Simulation summary

formula; symmetry; case; method; remark; result
wurtzite AlN; P63mc; Ca on Al's site next to a vacancy of Al, net spin 1 μB at charge -1 and 2 μB at charge -2, in a metastable form at charge -2; HISS; "the pair isn't bound at some charges; such values missed their lab check"; PL FWHM (0 K, hole capture, initial charge -2) 0.64 eV
amorphous indium-zinc oxide (2:1 In:Zn); -; "O atom (bonded to 3 In and 1 Zn; 3.71 Å from the defect) at interstitial H (charge +1; as a hydroxyl; nearest metals Zn at 2.3 Å, Zn at 2.4 Å, In at 2.7 Å, Zn at 2.9 Å and In at 2.9 Å)"; HSE06 on r2SCAN geometries; "such values missed their lab check; a learned potential made the glass"; ¹⁷O QCC (C_Q) 3.67 MHz
polar orthorhombic hafnium(IV) oxide; Pca2_1; carbon–nitrogen complex (CO–NO), ground-state structure at each charge state q; DFT (r2SCAN); not checked against measurements; relaxation volume of the defect with charge 0 3.0 Å^3
second intermediate for Si-N bond breaking in wet etching of silicon nitride by aqueous H2F3⁻ (cluster model Si(NHSiH3)2(NH2)-NHSiH3); -; "3 further explicit waters, etchant at 1 mol/L, associative path; at this point: adduct"; B3LYP-D4/C-PCM; -; "Si-N bond distance (bond to the leaving group) 1.720 angstrom; length of the new Si-F bond 1.737 angstrom; ∠(new ligand–central atom–leaving group) 90 deg"
Zr-doped MgZnO2 (Pmc2₁), 6.25% Zr_Zn, 1.3×10²¹ cm⁻³; -; neutral dopants arranged periodically in an ordered alloy, fixed undoped r2SCAN cell, without spin-orbit interaction; TASK on r2SCAN geometries; not checked against measurements; "energy shift of the top of the valence band on doping, with the cores of the host atoms lined up -0.069 eV; retained spectral weight at the valence band maximum (VBM) 83 %; Zr character at the top of the valence band 0.1 %"
zinc monoselenide; -; phosphorus substituting for selenium (PSe), ground-state structure at each charge state q; hybrid DFT (HSE06); not checked against measurements; "lowest eigenvalue of the elastic dipole tensor in charge state 0 (positive for lattice expansion) -4.0 eV; intermediate principal elastic dipole component, charge 0 (sign convention: positive = expansive) -0.1 eV; highest principal component of the elastic dipole tensor, P_max (charge state 0, positive for expansion of the host) -0.1 eV"
GeO2 on Ge(001); -; "Ge atom (bonded to 4 O at 1.65 to 1.81 Å; 1.7 Å from the defect's centre; 4.2 Å into the amorphous GeO2 from the interface) at an O dangling bond (backed by one Ge) (charge -1; 5.1 Å into the amorphous GeO2 from the interface) in a stack"; PBEsol ΔSCF on HSE06 geometries; "atoms' shifts narrowly missed their lab check; one small model of the interface; without the defect, a final state kept from drawing electrons into an empty level"; "defect-induced shift in the Ge 2p binding energy of the same atom -1.87 eV; Ge 2p initial-state shift referenced to the same atom without the defect -1.75 eV; core-hole screening contribution to the Ge 2p shift with respect to the same atom in the absence of the defect -0.12 eV"
tetragonal ordered Ga0.5Al0.5Sb; P-4m2; bismuth substituting for gallium (BiGa), alloy with an ordered atomic arrangement; r2SCAN+rVV10 with HSE06 band edges; -; "0–0 transition energy for electron capture starting from charge state +1 0.58 eV; Franck–Condon shift for electron capture at charge +1 0.08 eV; PL FWHM (300 K, electron capture, initial charge +1) 0.16 eV"
α-cristobalite SiO2(101) surface with 4.9 single silanol groups per nm²; -; "band of the C-H stretch of CH bonded to two C and Hf (mixed with the O-H stretch of hydrogen-bonded OH bonded to Si; 11 modes per cell) at the reacting site after the step O-Hf(C5H5)2Cl* + H2O → O-Hf(C5H5)2(OH)* + HCl (earlier: HfCp2Cl2 binds at O-H and loses Cl as HCl), cell area 1.6 nm²"; r2SCAN+rVV10; "such values missed their lab check in r2SCAN+rVV10; the product may have lower forms; rough for a hydrogen-bonded group"; Morse-corrected vibrational frequency 3068 cm^-1
2H-WSe2 (P63/mmc) with S on 2.08% of the Se sites (6.7×10²⁰ cm⁻³); -; bulk layered crystal, periodic array of neutral dopants, at the undoped r2SCAN+rVV10 lattice, no spin-orbit coupling; r2SCAN on r2SCAN+rVV10 geometries; not checked against measurements; "energy shift of the top of the valence band on doping, with the cores of the host atoms lined up 0.006 eV; retained spectral weight at the valence band maximum (VBM) 100 %; S character at the top of the valence band 0.7 %; doping-induced conduction band edge shift (aligned at the host cores) 0.008 eV; remaining spectral weight at the bottom of the conduction band 100 %; CBM weight on S 0.5 %"
amorphous 2:3:1 indium-gallium-zinc oxide; -; "O atom (bonded to 3 In and 1 Zn; 2.73 Å from the defect) at an O vacancy holding two H (charge 0; as two H on metals; the missing O was bonded to 1 In and 2 Ga; nearest metals Ga at 2.0 Å, In at 2.1 Å, Ga at 2.5 Å, In at 3.0 Å and Ga at 3.4 Å)"; DFT (r2SCAN); "such values missed their lab check; a learned potential made the glass"; "¹⁷O QCC (C_Q) -1.67 MHz; asymmetry parameter of the nuclear quadrupole interaction 0.56"
bare Ru(0001) surface; -; band of the rock of CH3 bonded to C (2 modes per cell) at the reacting site before the step Et* + H* → C2H6 (earlier: C2H6 dissociates at a bond to H), cell area 1.0 nm²; rev-vdW-DF2; not checked against measurements; surface-normal component of the infrared intensity per cell 0.6 km/mol
O2 adsorbed on Cu(100), with half a layer of Cl in fourfold hollows (c(2×2)); -; coverage 0.99 per nm², intact; r2SCAN+rVV10; -; "nearest nonbonded approach of adsorbate O to surface Cl 3.39 angstrom; maximum change in O–O bond length upon adsorption 0.000 angstrom"
indium monophosphide; -; phosphorus–phosphorus complex (PIn–PIn), charge -2, C1 symmetry, local vibrational mode: the 10th highest of 10 found about its light atoms, shared by the defect's P and P, in a phonon gap; DFT (r2SCAN); "its lab check passed, but had no case like this; further local modes may be missing"; ω_harm 213 cm^-1
AlP (F-43m) with C on 6.25% of the P sites (1.5×10²¹ cm⁻³); -; periodic array of neutral dopants, at the undoped r2SCAN lattice, no spin-orbit coupling; LAK on r2SCAN geometries; not checked against measurements; no. of itinerant holes per dopant atom 1
otherwise unpassivated AlAs(110) surface; -; "reaction AsH2C(CH3)3(g) + CH3* → AsHC(CH3)3* + CH4(g) (exchange with a surface group; the molecule's H atom bonds to the surface group's C atom, and the rest of the molecule stays on the surface) at a surface Al atom, H bonded to a neighbouring As, A = 1.36 nm² per cell"; r2SCAN+rVV10; -; "R(H-C) in the transition-state geometry, new bond 1.42 angstrom; d(As–H) at the TS (bond cleaved) 1.85 angstrom; d(Al–C) at the TS (bond cleaved) 2.10 angstrom; lower bound on ν‡ (imaginary mode, absolute value) 1088 cm^-1"